V2C in Pbcn / r²SCAN / bulk modulus: 260 GPa
TiSc$_{5}$N$_{6}$ in C2/m / RPBE / adsorption energy of N by RPBE: 0.79 eV